Calculated properties

PET-OMat-S (machine-learned potential) gives Na4HgSb2 (sodium mercury antimonide) (space group R-3m) a K_0 of 16 GPa.

RPBE predicts that Hf4CN3 (space group Pm-3m) (at 7.5 GPa) has a K_0 of 284 GPa.

PET-MAD-S 1.6+D3(BJ) (machine-learned potential) predicts that MgZn6Se7 (magnesium zinc selenide) (space group R3m) has a K_0 of 61 GPa.

SevenNet-0 (machine-learned potential) predicts that ordered In0.75Ga0.25As (space group P-43m) has a K_0 of 46 GPa.

GGA-PBE predicts that ruthenium diselenide (space group Pa-3) has a K_0 of 140 GPa.

MACE-MPA-0+D3(BJ) (machine-learned potential) gives As2 Bi2 Ga1 In3 (space group P-4m2) (in the unit cell of In3GaAs2Sb2) a K_0 of 63 GPa.

GGA-PBEsol gives cubic perovskite potassium manganese fluoride a K_0 of 70 GPa. As measured, it has a bulk modulus of 63.22 GPa (perovskite, single crystal, 298 K, isothermal, ultrasonic pulse).

r²SCAN gives MgZn2S3 (magnesium zinc sulfide) (space group P3m1) a K_0 of 71 GPa.

GGA-PBE predicts that cadmium oxide (space group F-43m) has a K_0 of 94 GPa. As measured, CdO (Fm-3m) has a bulk modulus of 140 GPa.

MACE-MPA-0 (machine-learned potential) predicts that the Fe-Co-Ni compound Fe7Co5Ni2 (space group P2/m) has a K_0 of 194 GPa.

Stillinger-Weber (force field) predicts that Se1 Te5 Zn6 (space group P3m1) has a K_0 of 59 GPa.

GGA-PBEsol gives the Co-Cu compound CoCu (space group P-6m2) a K_0 of 192 GPa.